DFT results

compound, symmetry, system, functional, remark, "lowest diagonal component of the elastic dipole tensor in its principal axes, for charge state -1 and a Fermi level at the valence band edge (positive if it swells the crystal) [eV]", "middle principal elastic dipole moment at charge -1, Fermi level at VBM (sign convention: positive expands the crystal) [eV]", "P1 in the -1 charge state for EF = Ev (elastic dipole principal values ordered P1 ≥ P2 ≥ P3, positive for dilatation of the crystal) [eV]"
zinc-blende SiGe, F-43m, "interstitial H, an ordered alloy, in the lowest form on its migration path", PBEsol, not checked against measurements, -1.0, 0.8, 0.8